First-principles data

Formula	Case	Method	Post-step minus pre-step surface dipole moment per cell (outward positive, any released gas excluded) [e Å]
α-cristobalite SiO2(101) surface with 4.9 single silanol groups/nm²	reaction O-Si(OEt)3* + OH → O-Si(OEt)2(OCHMe)* + H2O (hydrogen abstraction by a radical; following O-H* + Si(OEt)4 → O-Si(OEt)3* + EtOH; the grafted Si is bonded to one O of the surface), slab area 1.63 nm² per cell	r2SCAN+rVV10	0.02